Calculated properties

Crystal & Symmetry & Functional & Remark & net spin moment [Bohr magnetons per atom] \\
\hline
monoclinic ZnPd$_8$Mn$_2$MgBa$_8$ & P2/m & r²SCAN+rVV10 & - & 0.00 \\
rhombohedral BaGeC & R$\bar{3}$m & r²SCAN & - & 0.00 \\
triclinic Ba$_4$Mn$_4$P$_8$NO$_{27}$ & P1 & r²SCAN+U & the magnetic order is undecided & 0.20 \\
monoclinic Ta$_2$Y$_{10}$Cs$_2$O$_{21}$ & P2$_1$/m & r²SCAN+rVV10 & - & 0.00 \\
triclinic AgCsTe & P$\bar{1}$ & r²SCAN+rVV10 & - & 0.00 \\
tetragonal Ta$_2$FeO$_6$ & P4$_2$/mnm & r²SCAN & - & 0.00 \\
rhombohedral Hf$_3$NiS$_6$ & R3 & r²SCAN & - & 0.00 \\
Y3Sc2Al3O12 & Ia-3d & r²SCAN & - & 0.00 \\
orthorhombic ZnMg$_2$O$_3$ & Pnma & r²SCAN+rVV10 & - & 0.00 \\
orthorhombic NbTi$_4$ZrRbSi$_{10}$As$_2$ & Pmmn & r²SCAN & - & 0.00 \\
hexagonal Ta$_2$TiS$_6$ & P6$_3$/mcm & r²SCAN & the magnetic order is undecided & 0.00 \\
orthorhombic HfLu$_3$K$_3$RbO$_7$N & Pmn2$_1$ & r²SCAN & - & 0.00 \\
hexagonal GaRh$_2$Mg & P6$_3$/mmc & r²SCAN & - & 0.00 \\
tetragonal Ga$_2$HgS$_4$ & I$\bar{4}$ & HSE06+D3 & - & 0.00 \\
monoclinic TaZr$_3$C$_4$ & C2/m & r²SCAN & - & 0.00 \\
BaLa2Te4 & I-42d & r²SCAN+rVV10 & - & 0.00 \\
cubic Ti$_4$Zn$_3$SrO$_{12}$ & Im$\bar{3}$ & r²SCAN & - & 0.00 \\
orthorhombic AlKAs$_4$ & Pnma & HSE06 & - & 0.00 \\
ScCu4Ag & F-43m & r²SCAN & - & 0.00 \\
Hf5TiC6 & C2/m & r²SCAN & - & 0.00 \\
orthorhombic Tc$_2$ThB$_2$ & Fddd & r²SCAN & the magnetic order is undecided & 0.11 \\
monoclinic AlBeZn$_3$AsS$_4$ & C2 & r²SCAN & - & 0.00 \\
cryolite-type Na$_3$ScF$_6$ & - & r²SCAN & - & 0.00 \\
tetragonal Sn$_2$Mg$_2$SrCs & P4/nmm & r²SCAN+rVV10 & - & 0.00 \\